First-principles data

Formula; Space group; System; Theory; Remark; Surface energy [J/m²]
In2IrO6(001); Pnnm, orthorhombic; 13.1 Å thick; MACE-MPA-0 (machine-learned potential); -; 1.1
elpasolite NiNaRb2F6(110); -; 5.9 Å thick; r²SCAN; doubtful: the reference from which the result counts may be unsound; 0.3